| Crystal | Space group | System | Method | Result | experimental value |
|---|---|---|---|---|---|
| anticotunnite Rb₂S | - | - | HSE06 hybrid DFT | calculated direct gap E_g^dir 3.12 eV | - |
| scandium vanadium boride ScVB₄ | Immm | - | r2SCAN meta-GGA | mass density 4.39 g/cc; signed distance to the hull of all other phases (positive above) 36 meV atom⁻¹; atomisation energy per atom 6.42 eV/atom; density of states at the Fermi energy 0.16 per eV per atom | - |
| silver scandium selenide AgScSe₂ | P3m1 | - | r2SCAN+rVV10 | mean atomic volume 23.5 Å^3/atom | - |
| Cs3CuTiS4 | P2/c | - | a learned potential, harmonic, on a structure that the potential relaxed and DFT didn't | MLIP-predicted lowest ω_opt(Γ) (< 0 if imaginary) 20 cm-1; highest Γ-point phonon frequency without LO-TO splitting (machine-learning potential) 450 cm-1; minimum phonon frequency over cell-doubling q-points with a machine-learned interatomic potential (negative values denote imaginary frequencies) 13 cm-1; MLIP minimum phonon frequency ω_min (negative if imaginary, otherwise 0) 0 cm-1; highest phonon wavenumber calculated with a machine-learning force field 467 cm-1; mean phonon frequency ⟨ω⟩ (MLIP) 162 cm-1 | - |
| intermetallic Ni₃ZnGa₂ | P6/mmm | - | r2SCAN meta-GGA | r2SCAN square-wire resistivity ρ (w = 8 nm, T = 300 K) 9.1 μΩ·cm | - |
| hafnium osmium silicide Hf₂OsSi₂ | P4/mbm | - | r2SCAN meta-GGA | magnetic moment 0.00 Bohr magnetons per atom | - |
| zirconium tin boride Zr₅Sn₃B | P6₃/mcm | - | a learned potential, quasi-harmonic to first order, on a structure that the potential relaxed and DFT didn't | average linear thermal expansion coefficient at 300 K (machine-learning potential) 8.2 ppm/°C; MLIP-predicted mean CLTE, 300 K to 1000 K 8.6 ppm/°C; MLIP-predicted mode-averaged Gruneisen parameter at T = 300 K 1.57; thermal pressure coefficient αK_T at 300 K (MLIP) 2.99 MPa/K; MLIP-predicted coefficient of thermal expansion α_a at 300 K 6.9 ppm/°C; linear thermal expansivity parallel to b at T = 300 K (machine-learned force field) 6.9 ppm/°C | - |
| HoB2 | P6/mmm | - | r2SCAN meta-GGA | mass density 8.68 g/cc; density of states at the Fermi energy 0.28 per eV per atom | density 8.72 g/cm³ (hexagonal, theoretical density) |
| cesium copper titanium telluride Cs₂Cu₂TiTe₄ | C222 | temperature: 300 | r2SCAN+rVV10 | r2SCAN Boltzmann-transport lattice thermal conductivity κ_l along the best-conducting direction at 300 K 1.56 W/(m·K); minimum principal component of κ_ph(300 K) from the BTE at the r²SCAN level 1.07 W/(m·K); lattice thermal conductivity anisotropy ratio κ_max/κ_min at 300 K (BTE, r2SCAN) 1.45; average lattice thermal conductivity κ_L at 300 K without isotope scattering (Boltzmann transport equation, r2SCAN) 1.37 W/(m·K); mean relative spectral width of the phonon modes at 300 K from Boltzmann transport theory at the r²SCAN level 1.8 %; ratio of coherence conductivity κ_c to total lattice thermal conductivity κ_L at 300 K (BTE with the r2SCAN functional) 5 % | - |
| strontium magnesium beryllium hydride SrMgBe₂H₈ | P3̄ | - | r2SCAN+rVV10 | formation energy from the elements -0.36 eV/atom | - |
| YRhGeH | P6̄m2 | - | r2SCAN meta-GGA | formation energy from the elements -0.83 eV/atom | - |
| PbNb₂CCl₂ | P3̄m1 | - | r2SCAN+rVV10 | mean atomic volume 19.7 Å^3/atom | - |
| ZnAu2Cl4 | I-4 | - | r2SCAN+rVV10 | mean atomic volume 23.5 Å^3/atom | - |
| Li2CO3 | Cmc21 | - | r2SCAN, for one domain at 0 K | magnitude of d_33 along [001] 0.8 pC/N | - |
| AuCu3-type YbIn₃ | - | - | r2SCAN meta-GGA | ρ(300 K) 9.9 μΩ·cm | - |
| AgNbSiO₅ | Cc | - | r2SCAN meta-GGA | mean atomic volume 12.7 Å^3/atom | - |
| inverse spinel MgGa₂O₄ | Imma | - | DD-r2SCANH with spin-orbit coupling | minimum direct energy gap less the fundamental gap with the dielectric-dependent hybrid DD-r²SCANH 0.00 eV | - |
| CsPbF3 | Pnma | - | a learned potential, harmonic, on a structure that the potential relaxed and DFT didn't | MLIP-predicted lowest ω_opt(Γ) (< 0 if imaginary) -79 cm-1; highest Γ-point phonon frequency without LO-TO splitting (machine-learning potential) 418 cm-1; minimum phonon frequency over cell-doubling q-points with a machine-learned interatomic potential (negative values denote imaginary frequencies) -66 cm-1; MLIP minimum phonon frequency ω_min (negative if imaginary, otherwise 0) -79 cm-1; highest phonon wavenumber calculated with a machine-learning force field 418 cm-1 | - |
| intermetallic Li₂CaPt₂ | I4/mmm | - | r2SCAN meta-GGA | magnetic moment 0.00 Bohr magnetons per atom | - |
| intermetallic Li₂HgSn | F4̄3m | - | r2SCAN meta-GGA | magnetic moment 0.00 Bohr magnetons per atom | - |
| wurtz-kesterite Li₂ZnSnSe₄ | - | - | HSE06 hybrid DFT | calculated band gap 2.60 eV | band gap 2.0 eV (monoclinic) |
| Bi₂SiTe₄ | R3̄m | - | r2SCAN with spin-orbit coupling | signed inversion gap at the r2SCAN level (positive if normal, negative if inverted) -0.04 eV | - |
| 2H-NaTaS₂ | - | - | r2SCAN meta-GGA | Fröhlich energy-loss rate per hot electron 0.396 eV/ps; hot-electron polar optical phonon emission time 52.5 fs; hot-carrier effective mass for electrons 0.569 mₑ; energy relaxation rate of a hot hole from polar optical phonon (POP) scattering 0.422 eV/ps; hot-hole polar optical phonon emission time 49.4 fs; hot-hole effective mass m_h* 0.641 mₑ | - |
| potassium fluoride KF₃ | I4/mcm | - | r2SCAN+rVV10 | minimum optical phonon frequency at q = 0 64 cm-1; highest phonon frequency at Γ with the non-analytical term correction 613 cm-1 | - |